Calculated properties

ωB97M-V//r2SCAN+rVV10 predicts that the reaction C3H7Cl2Si* + H2 → C3H8Cl2Si + H* at a full inhibitor layer of trichloro(propyl)silane (bound by Si(nPr)Cl3 + H* → SiC3H7Cl2* + HCl; 2.7 per nm²) on amorphous Al2O3 with 7.2 OH/nm² (simulation cell cross-section 1.11 nm²) (remark: r2SCAN+rVV10 missed its lab check on layers' densities and losses; one patch of a glass that a learned potential made; other bonds change too; the slab has a lower form) has a reaction energy (from the separated reactants to the adsorbed products) of 1.22 eV, a reaction energy (from the separated reactants to the separated products) of 2.25 eV and a desorption energy of the gaseous product of 1.03 eV.